Simulation summary

When double perovskite NaLa₂OsO₆ is calculated with HSE06, the calculated minimum vertical gap between the valence and conduction bands is 2.58 eV.
We ran PBEsol on V₂GaN MAX phase and found that its magnetic moment per atom is 0.00 μB per atom.
When W₂Mo₃Si₃ (Ibam, No. 72) is calculated with r2SCAN (remark: metallic, and in good metals electrons carry most of the heat), the Debye sound velocity is 3.93 km/s, the maximum sound velocity over all directions is 6.75 km/s, the min. single-crystal sound speed (all directions) is 3.27 km/s, the acoustic impedance Z (polycrystal) is 69.7 MRayl and the Cahill minimum thermal conductivity κ_min at 300 K is 1.08 W/m-K.
When silicon monoselenide (Pmna, No. 53) is calculated with r2SCAN, the density is 3.19 g/cm³, the E_compound − E_competing phases is 62 meV per atom and the E_coh is 3.93 eV atom⁻¹.
When MnInAlS₄ (R3m, No. 160) is calculated with r2SCAN+rVV10, the calculated Kane energy EP of the lowest direct interband transition is 0.00 eV.
When Li₈CeO₆ (R3̄, No. 148) is calculated with a photodiode's simulation (drift-diffusion, with HSE06's gap and AMSET on r2SCAN's bands), the photodiode 3 dB bandwidth is 0.00 GHz, the product of 3 dB bandwidth and QE is 0.00 GHz, the photocurrent density at saturation is 0.71 A/cm² and the QE (λ = 248 nm) is 89 %.
We ran r2SCAN on Mg₂ZnS₃ (Cc, No. 9) and found that its density is 2.69 g/cm³, its E_compound − E_competing phases is 31 meV per atom and its E_coh is 3.71 eV atom⁻¹.
We ran r2SCAN on epsilon-dititanium nitride and found that its rms Fermi velocity is 4.02 10⁵ m/s, its plasma frequency ωp along a is 3.14 eV, its plasma energy along the b direction is 3.14 eV and its plasma frequency ωp along c is 5.19 eV.